Hf2Nb3CuSi3(010) (space group Pnma)
functional: r²SCAN
remark: on (010), next to Hf and Nb
barrier to splitting gaseous CH4 in r2SCAN: 0.85 eV
transition-state energy for splitting CH4 in r2SCAN: 0.85 eV
energy of CH4's fragments side by side in r2SCAN: -0.31 eV

ZrVGe(001) (space group P4/nmm)
functional: r²SCAN
remark: on (001), next to Zr
barrier to splitting gaseous CH4 in r2SCAN: 0.56 eV
barrier to splitting adsorbed CH4 in r2SCAN: 0.76 eV
transition-state energy for splitting CH4 in r2SCAN: 0.56 eV
energy of CH4's fragments side by side in r2SCAN: -0.52 eV